{"compound": "InGaS2", "space_group": "R3m", "system": "sheet, 2 layers", "method": "PBE+D3(BJ)", "remark": "doubtful", "E_vac − E_CBM [eV]": 4.91}
{"compound": "MoSSe", "space_group": "Cm", "system": "sheet, 2 layers", "method": "rev-vdW-DF2", "remark": "doubtful", "E_vac − E_CBM [eV]": 4.37}
{"compound": "argutite (germania)", "system": "(100) surface, 4.5 Å film", "method": "DFT-PBE", "E_vac − E_CBM [eV]": 6.12}
{"compound": "Ga2Al3P2As3", "space_group": "Imm2", "system": "(100) surface, 4.0 Å film", "method": "DFT-PBEsol", "E_vac − E_CBM [eV]": 3.71}